DFT results

MoS2Te2W (Pm) / PBE+D3(BJ) / volume 21 Å³/atom